Simulation summary

[r²SCAN+rVV10] orthorhombic Cl4 In1 Na1 Zn1 in Pnma, No. 62: net spin moment = 0.00 μ_B/atom
[r²SCAN] La2NiAgSn2 in P3m1: largest local moment = 0.44 μ_B, magnetisation μ0M = 0.00 T, modulus of the electron spin polarization P(EF) = 0.0 %, magnetic energy difference ΔE = E_other − EFM (lowest-energy other order) = -10 meV per magnetic atom